Calculated properties

DFT-r2SCAN run on HfAu3Al [Pm-3m, cubic] finished: plasma frequency = 4.55 eV, rms Fermi velocity = 5.52 ×10⁵ m/s, resistivity times mean free path = 13.7 ×10⁻¹⁶ Ω m²
DFT-r2SCAN run on Nb5Rh [Cmmm, orthorhombic] finished: plasma frequency = 5.74 eV, rms Fermi velocity = 5.26 ×10⁵ m/s, resistivity times mean free path = 8.52 ×10⁻¹⁶ Ω m², lowest plasma frequency = 5.48 eV, highest plasma frequency = 6.18 eV, resistivity times mean free path along best axis = 7.63 ×10⁻¹⁶ Ω m²